{"formula": "Nb4GaC2P", "sg": "P-6m2", "case": "neutral P vacancy, 32-atom cell", "xc": "r²SCAN", "electronic DOS in a window of about ±0.4 eV centered on the Fermi energy [states/eV per atom]": 0.408}
{"formula": "Y6CaSe8", "sg": "Fm-3m, no. 225", "case": "V_Y⁰, supercell of 60 atoms", "xc": "SG4", "remark": "doubtful", "electronic DOS in a window of about ±0.4 eV centered on the Fermi energy [states/eV per atom]": 0.335}
{"formula": "GaNiCoFe", "sg": "I-4m2, no. 119", "xc": "r²SCAN", "electronic DOS in a window of about ±0.4 eV centered on the Fermi energy [states/eV per atom]": 0.479, "spin polarisation in the vicinity of the Fermi level [%]": -23.71, "maximum local spin moment [Bohr magnetons]": 2.923}
{"formula": "ScBaAs", "sg": "P4/nmm, no. 129", "case": "Pb_As, sublattice concentration 1/8", "xc": "GGA-PBEsol", "electronic DOS in a window of about ±0.4 eV centered on the Fermi energy [states/eV per atom]": 1.107}